{"formula": "Si(100)-(2×1), with one F on each dimer atom", "case": "etch step (*Si)SiF3 + HCl(g) → *SiH + SiClF3(g) (HCl breaking the last Si-Si back bond; once the site has reacted with 2 F2), 1.18 nm² cell", "xc": "RPBE//r²SCAN+rVV10", "remark": "r2SCAN+rVV10 missed its lab check on barriers", "Ea (from the adsorbed state) [eV]": 2.00, "ΔE‡ measured from the separated reactants [eV]": 2.13, "ΔE_overall (maximum of later-state minus earlier-state energy, incl. desorption) [eV]": 2.13}
{"formula": "a-SiO2 surface with OH coverage of 4.1 nm⁻²", "case": "etch step (*O)3SiF + CHF3(g) → (*O)2SiF2 + *OCHF2 (CHF3 breaking the Si-O back bond), Si site, starting coordination 1 F (1.58 Å) + 3 O (1.60, 1.61, 1.63 Å), rupture of the 1.63 Å bond, lateral cell area 1.45 nm²", "xc": "r²SCAN+rVV10", "remark": "this method missed its lab check on barriers; one patch of a glass that a learned potential made; one site of one small amorphous model; the reference surface relaxed to a lower form; the saddle may be that of another motion; the surface is metastable, as it has a lower form", "Ea (from the adsorbed state) [eV]": 2.38, "ΔE‡ measured from the separated reactants [eV]": 1.98, "backward barrier [eV]": 3.44, "largest energy rise from any state to a later one on the reaction profile (overall barrier) [eV]": 2.38}
{"formula": "NH2/NH-terminated amorphous Si3N4 (4.3 NH2/nm², 4.3 NH/nm²)", "case": "reaction N-[C4H8O]* + Hf(OtBu)4 → N-Hf(OtBu)3* + [C4H8O]OtBu* (Hf(OtBu)4 = tetrakis(tert-butoxo)hafnium) at a full inhibitor layer of butanal (bound by butanal → C4H8O*; 0.9 per nm²), lateral cell area: 1.16 nm²", "xc": "ωB97M-V//r²SCAN+rVV10", "remark": "not checked against measurements; a higher saddle may lie on the way; an unconfirmed saddle; crowded by its periodic images; its edge-sharing tetrahedra may be unusually reactive; one patch of a glass that a learned potential made; the slab has a lower form", "activation barrier relative to the adsorbed state [eV]": 2.68}
{"formula": "H-covered silicon (001) surface with 2×1 periodicity, apart from the reaction site, containing one Ge atom in the nearest like top-layer site not bonded to the reaction site", "case": "reaction Cl* + H* → HCl(g) (recombinative desorption) at the two atoms of one dimer (Si-Cl and Si-H), 2.36 nm² slab cell", "xc": "r²SCAN+rVV10", "remark": "this method missed its lab check on barriers; a lower path may exist; no saddle was found", "E_act [eV]": 3.07}